DFT results

When a free-standing (110) film of 6 cation layers cut from tetragonal (P42/nmc) ZrO2 (indexed on a 3.6 × 3.6 × 5.2 Å cell, bare) is calculated with r2SCAN+rVV10 (remark: not checked against measurements; it may have no barrier to the lower form; only metastable), the polar displacement of the cations relative to the anions in the film's middle (in-plane magnitude) is 0.023 Å and the polar displacement of the cations relative to the anions in the film's middle (out-of-plane magnitude) is 0.000 Å.

We ran r2SCAN+rVV10 on a free-standing (100) film of 6 cation layers cut from antipolar orthorhombic (Pbca) HfO2 (indexed on a 10.0 × 5.2 × 5.0 Å cell, 1×2 cell, bare) (remark: not checked against measurements) and found that its polar displacement of the cations relative to the anions in the film's middle (in-plane magnitude) is 0.103 Å and its polar displacement of the cations relative to the anions in the film's middle (out-of-plane magnitude) is 0.001 Å.

When a free-standing TiO2(110) thin film (rutile, P42/mnm, 3 cation layers) (zero adsorbate coverage) is calculated with r2SCAN+rVV10 (remark: not checked against measurements), the polar displacement of the cations relative to the anions in the film's middle (in-plane magnitude) is 0.069 Å and the polar displacement of the cations relative to the anions in the film's middle (out-of-plane magnitude) is 0.000 Å.